First-principles data

| crystal | case | method | remark | electron affinity from the bulk CBM, averaged over both surfaces [eV] |
|---|---|---|---|---|
| free-standing (010) slab of monoclinic (P21/c) ZrO<sub>2</sub> with 6 cation layers | with 1 HF taken up on each face per 27 Å² cell | one-shot HSE06 on r²SCAN+rVV10 orbitals and geometries | not checked against measurements; sensitive to the arrangement of H; the k-mesh can miss a band edge | 3.25 |